clean wurtzite ZnO(10-10), Si atom (in C3H9Si; bonded to 3 C, and to O of the surface) of the adsorbed product of the step SiMe3(NMe2) → SiMe3* + NMe2*, adsorbed at a surface density of 0.75 × 10¹⁴ per cm² / HSE06 ΔSCF on r2SCAN+rVV10 geometries (remark: not checked against measurements; the product may have lower forms) / Si 2p3/2 core-level shift relative to Si bonded to N and 3 C in gas-phase SiMe3(NMe2) 0.51 eV
gaseous W(O)H2, name: dihydridooxotungsten / ωB97M-V//ωB97X-D3(BJ) (remark: not checked against measurements) / VIE 9.56 eV / first adiabatic ionization energy 8.44 eV / vertical EA 1.28 eV
amorphous In-Ga-Zn-O (In:Ga:Zn = 5:1:6), In atom (neighbours O at 2.05, 2.07, 2.16, 2.19 and 2.22 Å; nearest metal In at 3.14 Å), defect-free quenched configuration #2 / LAK ΔSCF on r2SCAN geometries (remark: not checked against measurements; a learned potential made the glass) / In 3d core-level shift (CLS) from the mean In binding energy in the pristine film 0.12 eV
bare Ru(0001) slab, reaction Ru(tmm)(CO)3 → C7H5O3Ru* + H* (by C-H scission; Ru(tmm)(CO)3 = tricarbonyl(trimethylenemethane)ruthenium) at a full inhibitor layer of methanesulfonic acid (bound by MeSO3H → CH3SO3* + ½ H2; 5.7 per nm²), surface cell area 1.57 nm² / rev-vdW-DF2//r2SCAN+rVV10 (remark: not checked against measurements; includes a rearrangement of the surface; the inhibitors move aside, over an unknown barrier) / reaction energy before product desorption, relative to the separated reactants 2.12 eV
unsupported 8-cation-layer (101) slab cleaved from ferroelectric o-HfO2 (Pca21), polarization along c, per 36 Å² cell: 3 H2O on each side, 1 H⁺ removed from the positive side and added to the negative side / r2SCAN on r2SCAN+rVV10 geometries (remark: not checked against measurements; some molecules are loosely bound and turn easily; sensitive to the arrangement of H) / vacuum level offset ΔE_vac (positive polar face minus negative polar face) 0.99 eV
amorphous InGaZnO4 cooled from the melt at 3 K/ps, O atom (bonded to 1 In, 2 Ga and 1 Zn; 3.64 Å from the defect) at an O vacancy holding one H (charge +1; as H on metal; the missing O was bonded to 3 In; nearest metals In at 1.9 Å, In at 2.2 Å, In at 2.3 Å, Ga at 2.9 Å and Ga at 3.5 Å) / r²SCAN (remark: not checked against measurements; a learned potential made the glass; without the cell's charged background, about 0.2 eV higher per unit of positive charge; with the core hole its sign may differ) / initial-state O 1s core-level shift (CLS) from the mean O binding energy in the defect-free film 0.54 eV / initial-state O 1s core-level shift (CLS) from the same atom's binding energy in the pristine structure 0.08 eV
non-crystalline SiO2 with free OH at an areal density of 1.4 nm⁻², etch step (*O)3Si(OH) + HF(g) + HF(g) → (*O)2SiF(OH) + *OH + HF(g) (HF breaking the Si-O back bond, with a second HF as the proton's relay), Si center with Si-O distances of 1.62, 1.64, 1.64 and 1.66 Å before reaction, 1.66 Å bond cleaved, 1.45 nm² simulation cell / HSE06-D3(BJ)//r2SCAN+rVV10 (remark: r2SCAN+rVV10 missed its lab check on barriers; a higher saddle may lie on the way; one patch of a glass that a learned potential made; one site of one small amorphous model; other bonds change too; the surface is metastable, as it has a lower form) / activation energy from the adsorbed state 1.49 eV / transition state energy ETS referenced to the free reactants 0.27 eV / reverse activation barrier with respect to the adsorbed final state 2.95 eV
substrate-free ZrO2 film 8 cation layers thick, cut parallel to the (100) plane of the cubic Fm-3m crystal, clean surface, symmetry-constrained / r2SCAN+rVV10 (remark: not checked against measurements; keeps its phase only while its symmetry is held) / ⟨d_bond⟩ in cation layer 1 from the surface (both faces averaged) 2.062 Å / ⟨d_bond⟩ in cation layer 2 from the surface (both faces averaged) 2.194 Å / ⟨d_bond⟩ in cation layer 3 from the surface (both faces averaged) 2.196 Å / ⟨d_bond⟩ in cation layer 4 from the surface (both faces averaged) 2.199 Å